At the r2SCAN ΔSCF level, a Ga atom (with a share of the trapped electrons; neighbours O at 1.82, 1.88 and 1.93 Å; nearest metal Ga at 2.44 Å; 5.41 Å from the defect) at interstitial H (charge -1; as a hydroxyl; nearest metals Ga at 2.4 Å, Zn at 2.5 Å, Zn at 2.7 Å, Ga at 3.2 Å and Ga at 3.2 Å) in amorphous Ga-Zn-O with Ga:Zn = 2:1 (remark: not checked against measurements; a learned potential made the glass; metals trap two of the electrons; without the cell's charged background, about 0.2 eV higher per unit of positive charge) shows a core-level Ga 2p binding-energy shift (relative to its element's mean in the defect-free film) of -0.81 eV.
According to r2SCAN ΔSCF, Ca on Ga's site next to interstitial Ga in β-Ga2O3 [C2/m] (charge +2, on the Ga site with 4 O at 1.84 to 1.87 Å and the Ga site with 6 O at 1.94 to 2.07 Å, atom: Ga with 4 O at 1.77 to 1.89 Å, part of the defect) (remark: such values missed their lab check, which had only other elements) has a core-level Ga 2p binding-energy shift (relative to the mean over Ga's sites in the perfect crystal) of 1.24 eV, an initial-state part of the Ga 2p shift (relative to the mean over Ga's sites in the perfect crystal) of 1.40 eV and a final-state (screening) part of the Ga 2p shift (relative to the mean over Ga's sites in the perfect crystal) of -0.16 eV.